Ba2 O6 Pb1 Sn1 in P4/mmm was studied in MS2 (remark: doubtful), where its D(E) averaged from about 0.2 eV below to about 0.2 eV above EF equals 0.197 states/eV per atom.
Within revPBE, Sn2CGe in P-4m2 (at 2 GPa) is found to have a D(E) averaged from about 0.2 eV below to about 0.2 eV above EF of 0.157 states/eV per atom and an average Fermi velocity of 3.801 10⁵ m/s.
RuPd2NiGe4 in Pm was studied in optB86b-vdW, where its D(E) averaged from about 0.2 eV below to about 0.2 eV above EF equals 0.307 states/eV per atom.
Co1 Se4 V1 in Cmmm was studied in r2SCAN, where its D(E) averaged from about 0.2 eV below to about 0.2 eV above EF equals 0.630 states/eV per atom.